Calculated properties

At the GGA-PBEsol level, Cr segregated at the Σ7 (21-30)[0001] symmetric tilt grain boundary in hcp Ru (one solute atom per 0.61 nm²) (remark: only its sign in r2SCAN was checked against measurements; the host has moments that may be an artifact) shows a ΔW_sep per solute atom (Rice-Wang), solute at the most stable site of either fracture surface, negative for embrittlement of -0.32 eV.
At the r²SCAN level, interstitial nitrogen at the commensurate interface between tetragonal-phase WSi2(110) and silicon-terminated 3C-SiC(111) (one solute atom per 0.71 nm², matched at 4:9 surface cells, rotated by 0.2°, SiC strained by -1.7% and -2.5%) (remark: this method missed its lab check; an idealized interface, with no sites tried inside the SiC) shows a Rice-Wang change in work of separation per solute atom, solute on the WSi2 fracture surface (negative if embrittling) of -0.50 eV and an areal change in work of separation caused by the solute (negative if embrittling), solute on the WSi2 fracture surface of -0.11 J m-2.
According to GGA-PBEsol, N at the coincidence interface of Rh(111) with Ti(0001) (one solute atom per 1.00 nm², matched at 16:13 surface cells, rotated by 13.9°, Ti strained by 1.6% and 1.6%) (remark: the same calculation in r2SCAN missed its lab check; an idealized interface, with no sites tried inside the Ti; a lower, rearranged form isn't counted; the conductor would break within itself first) has a free-surface minus interface segregation energy per solute atom (Rice-Wang, negative = embrittling), with the solute on the Ti fracture surface of -1.26 eV.
At the RPBE level, Au at the Σ5 (310)[001] symmetric tilt grain boundary in fcc Cu (one solute atom per 0.81 nm²) (remark: only its sign in r2SCAN was checked against measurements) shows a Rice-Wang embrittlement energy per solute atom, signed negative for embrittlers and positive for cohesion enhancers, solute not redistributed after cleavage of 0.04 eV.
According to r²SCAN, copper at the Σ19 (116)[1-10] symmetric tilt boundary of body-centered cubic Mo (one solute atom per 0.61 nm²) (remark: only its sign was checked against measurements) has a Rice-Wang embrittlement energy per solute atom, signed negative for embrittlers and positive for cohesion enhancers, solute not redistributed after cleavage of -0.34 eV and an areal change in separation energy caused by the solute, with no solute rearrangement to other sites on the fracture surface of -0.09 J m-2.
According to GGA-PBEsol, interstitial F at the Σ7 (321)[-111] symmetric tilt grain boundary in CsCl-type RuAl (one solute atom per 1.00 nm²) (remark: not checked against measurements) has a Rice-Wang embrittlement energy per solute atom, signed negative for embrittlers and positive for cohesion enhancers, solute not redistributed after cleavage of -2.39 eV.
At the GGA-PBEsol level, substitutional P at the Ir site of the Σ5 (310)[001] symmetric tilt grain boundary in CsCl-type IrAl (one solute atom per 0.85 nm²) (remark: not checked against measurements) shows a ΔW_sep per solute atom (Rice-Wang), solute at the most stable site of either fracture surface, negative for embrittlement of -1.73 eV.
At the GGA-PBEsol level, O segregant at the N-terminated Mo(110)/WC-type TaN(0001) coincidence interface (one solute atom per 1.05 nm², matched at 15:14 surface cells, rotated by 0.4°, TaN strained by 1.4% and -0.7%) (remark: the same calculation in r2SCAN missed its lab check; an idealized interface, with no sites tried inside the TaN; the fracture surfaces are metastable) shows a Rice-Wang change in work of separation per solute atom, solute on the TaN fracture surface (negative if embrittling) of -0.91 eV.
According to GGA-PBEsol, interstitial boron at the commensurate interface between Al3Sc(111) and the titanium-terminated TiN(111) surface (one solute atom per 0.87 nm², matched at 1:4 surface cells, rotated by 0°, TiN strained by -3.4% and -3.4%) (remark: the same calculation in r2SCAN missed its lab check; an idealized interface, with no sites tried inside the TiN; the conductor would break within itself first) has a Rice-Wang change in work of separation per solute atom, solute on the TiN fracture surface (negative if embrittling) of -0.31 eV.
According to RPBE, Co at the Σ3 (111)[1-10] symmetric tilt grain boundary of bcc Nb (one solute atom per 0.76 nm²) (remark: only its sign in r2SCAN was checked against measurements; a lower structure of the clean boundary exists) has a Rice-Wang embrittlement energy per solute atom, signed negative for embrittlers and positive for cohesion enhancers, solute not redistributed after cleavage of 0.48 eV.
At the RPBE level, Al replacing Si at the Σ5 (310) symmetric tilt boundary about [001] in fluorite-structured NiSi2 (one solute atom per 0.92 nm²) (remark: not checked against measurements; the fracture surfaces are metastable; the cut leaves faces that lie above the crystal's plain ones) shows a ΔW_sep per solute atom (Rice-Wang), solute at the most stable site of either fracture surface, negative for embrittlement of 0.19 eV.
At the RPBE level, B at the coincidence interface of Mo(110) with N-terminated wurtzite AlN(000-1) (one solute atom per 0.84 nm², matched at 6:5 surface cells, rotated by 19.5°, AlN strained by 1.4% and -0.6%) (remark: the same calculation in r2SCAN missed its lab check; an idealized interface, with no sites tried inside the AlN; includes a transfer of charge that parted faces wouldn't have) shows a Rice-Wang change in work of separation per solute atom, solute on the AlN fracture surface (negative if embrittling) of -3.77 eV.
At the r²SCAN level, V at the Cu/β-Si3N4 coincidence phase boundary, (111) plane of Cu against (0001) plane of β-Si3N4 (one solute atom per 0.50 nm², matched at 9:1 surface cells, rotated by 0°, Si3N4 strained by -0.3% and -0.3%) (remark: this method missed its lab check; an idealized interface, with no sites tried inside the Si3N4; the fracture surfaces are metastable; the conductor would break within itself first) shows a free-surface minus interface segregation energy per solute atom (Rice-Wang, negative = embrittling), with the solute on the Cu fracture surface of 0.76 eV and a work of separation with solute minus that without, per area (solute on the Cu side of the fracture) of 0.24 J m-2.
According to RPBE+D4, interstitial C at the coincidence interface of Si-terminated CoSi2(111) with two sheets of graphene (one solute atom per 1.10 nm², matched at 3:7 surface cells, rotated by 10.9°, graphene strained by 0.1% and 0.1%) (remark: the same calculation in r2SCAN missed its lab check; an idealized interface, with no sites tried inside the graphene) has a Rice-Wang change in work of separation per solute atom, solute on the CoSi2 fracture surface (negative if embrittling) of 0.06 eV.
At the r²SCAN level, N at the Σ9 (114)[1-10] symmetric tilt grain boundary in fcc Rh (one solute atom per 1.23 nm²) (remark: only its sign was checked against measurements; the host has moments that may be an artifact; the fracture surfaces are metastable) shows a ΔW_sep per solute atom (Rice-Wang), solute at the most stable site of either fracture surface, negative for embrittlement of -1.25 eV and a change in the Griffith work of interfacial separation due to the solute (most stable site on either fracture surface) of -0.16 J m-2.
At the r²SCAN level, Cl on a Ni site at the Σ9 (221)[1-10] symmetric tilt grain boundary of CsCl-structured NiAl (one solute atom per 0.74 nm²) (remark: not checked against measurements; the fracture surfaces are metastable; a lower, rearranged form isn't counted; the cut leaves faces that lie above the crystal's plain ones) shows a ΔW_sep per solute atom (Rice-Wang), solute at the most stable site of either fracture surface, negative for embrittlement of -4.81 eV, a change in the Griffith work of interfacial separation due to the solute (most stable site on either fracture surface) of -1.04 J m-2 and a solute segregation energy to the free surface of NiAl, substitutional bulk reference, most favourable site on either fracture surface (negative favours segregation) of -6.07 eV.
According to RPBE, substitutional S on the Al site at the RuAl(110)/Ti(0001) coincidence interface (one solute atom per 1.26 nm², matched at 10:18 surface cells, rotated by 5.3°, Ti strained by -2.2% and -4.2%) (remark: the same calculation in r2SCAN missed its lab check; an idealized interface, with no sites tried inside the Ti; the conductor would break within itself first) has a free-surface minus interface segregation energy per solute atom (Rice-Wang, negative = embrittling), with the solute on the Ti fracture surface of -1.33 eV.
According to GGA-PBEsol, C substituting for Si at the coincidence interface of Si-terminated NiSi2(111) with Ti-terminated TiN(111) (one solute atom per 0.88 nm², matched at 7:12 surface cells, rotated by 10.9°, TiN strained by -2.8% and -2.8%) (remark: the same calculation in r2SCAN missed its lab check; an idealized interface, with no sites tried inside the TiN; the conductor would break within itself first) has a Rice-Wang change in work of separation per solute atom, solute on the NiSi2 fracture surface (negative if embrittling) of 1.68 eV.
At the GGA-PBEsol level, substitutional S on the Al site at the Al3Sc(111)/Ru(0001) coincidence interface (one solute atom per 0.87 nm², matched at 3:13 surface cells, rotated by 16.1°, Ru strained by 2.7% and 2.7%) (remark: the same calculation in r2SCAN missed its lab check; an idealized interface, with no sites tried inside the Ru; the two sides sheared, so it depends on the coverage; the conductor would break within itself first) shows a Rice-Wang change in work of separation per solute atom, solute on the Al3Sc fracture surface (negative if embrittling) of -0.66 eV.
According to GGA-PBEsol, H solute atom at the Σ3 (111) symmetric tilt grain boundary about [1-10] in fcc Ir (one solute atom per 0.77 nm²) (remark: only its sign in r2SCAN was checked against measurements) has a Rice-Wang embrittlement energy per solute atom, signed negative for embrittlers and positive for cohesion enhancers, solute not redistributed after cleavage of -1.43 eV.
At the r²SCAN level, Cl segregant at the Ti-terminated Rh(111)/TiN(111) coincidence interface (one solute atom per 1.00 nm², matched at 16:13 surface cells, rotated by 13.9°, TiN strained by -0.4% and -0.4%) (remark: this method missed its lab check; an idealized interface, with no sites tried inside the TiN; the conductor would break within itself first) shows a Rice-Wang change in work of separation per solute atom, solute on the TiN fracture surface (negative if embrittling) of -5.85 eV and an areal change in work of separation caused by the solute (negative if embrittling), solute on the TiN fracture surface of -0.94 J m-2.
At the RPBE level, Ti at the coincidence interface of Mo(110) with Ti-terminated TiN(111) (one solute atom per 0.98 nm², matched at 14:13 surface cells, rotated by 0.8°, TiN strained by 0.2% and -2.7%) (remark: the same calculation in r2SCAN missed its lab check; an idealized interface, with no sites tried inside the TiN) shows a free-surface minus interface segregation energy per solute atom (Rice-Wang, negative = embrittling), with the solute on the Mo fracture surface of -0.24 eV.
According to RPBE, Co substituting for Ti at the (011) twin boundary in C54 TiSi2 (one solute atom per 1.13 nm², with a the shortest axis and c the longest) (remark: not checked against measurements) has a ΔW_sep per solute atom (Rice-Wang), solute at the most stable site of either fracture surface, negative for embrittlement of -1.53 eV.
At the GGA-PBEsol level, interstitial nitrogen at the commensurate interface between C54-phase TiSi2(001) and titanium-terminated TiN(111) (one solute atom per 1.38 nm², matched at 7:19 surface cells, rotated by 4.2°, TiN strained by -3.1% and -3.6%, with a the shortest axis and c the longest) (remark: the same calculation in r2SCAN missed its lab check; an idealized interface, with no sites tried inside the TiN; the host has moments that may be an artifact; the interface was relaxed in a higher electronic state; the conductor would break within itself first) shows a Rice-Wang change in work of separation per solute atom, solute on the TiN fracture surface (negative if embrittling) of -0.69 eV.